Computed values

compound & symmetry & method & result \\
\hline
La2Pd4Pt2Si & I4/mmm, #139 & r2SCAN meta-GGA & plasma energy 2.46 eV; RMS Fermi velocity 3.39 ×10⁵ m/s; interconnect figure of merit ρλ 32.6 ×10⁻¹⁶ Ω m²; lowest plasma frequency ω_p 2.10 eV; highest plasma frequency ω_p in any direction 3.05 eV; product of bulk resistivity and mean free path (ρ_0λ) along the optimal axis 23.1 ×10⁻¹⁶ Ω m² \\
La2Cu3Sn & Fmmm & r2SCAN meta-GGA & principal component of the electric field gradient at the tin site -2.65 ×10²¹ V/m²; η of the EFG at Sn 0.22 \\